DFT results

Calculations on Ru at the Σ9 (114)[1-10] symmetric tilt grain boundary in fcc Ir (one solute atom per 1.25 nm²) with RPBE (remark: the same calculation in r2SCAN missed its lab check) yield an E_seg at the most favorable segregation site, relative to a substitutional site in bulk Ir (negative if bound) of 0.00 eV.